A neutral Mo antisite on the Pt site in MoPtO4 (space group Cmmm) (24-atom cell, from the pure elements) was studied in PBEsol, where its defect formation energy equals -3.5 eV.
Within PBEsol, a neutral Pt antisite on the Ga site (5-fold site) in Ga3PtY (space group I-4m2) (25-atom cell, from the pure elements) is found to have a defect formation energy of -0.3 eV.
Within rSCAN, a neutral Sb monovacancy in LiSb (space group P4/mmm) (32-atom cell, Li-rich) (remark: doubtful: it includes the strain energy of another functional's geometry) is found to have a defect formation energy of -0.6 eV.
A neutral Se vacancy (site 2 of 3) in Al2Se3 (space group Cc) (30-atom cell, Al-rich) was studied in PBEsol, where its defect formation energy equals 1.9 eV.